Computed values

With MACE-MPA-0 (machine-learned potential), we obtain for Se2 Ta1 Te2 W1 (P3m1, no. 156) (remark: doubtful: it includes the strain energy of another functional's geometry) a formation energy per atom of -0.41 eV atom⁻¹.